With rSCAN, we obtain for CsRbLi2BrCl3 (Cm) (remark: doubtful: it includes the strain energy of another functional's geometry) an energy of mixing from CsRbLi2Br4 and CsRbLi2Cl4 in the Amm2 structure of 10.21 meV/atom. Calculations on CsRbLi2Br3Cl (Amm2) with WC (remark: doubtful: it includes the strain energy of another functional's geometry) yield an energy of mixing from CsRbLi2Br4 and CsRbLi2Cl4 in the Amm2 structure of 8.029 meV/atom.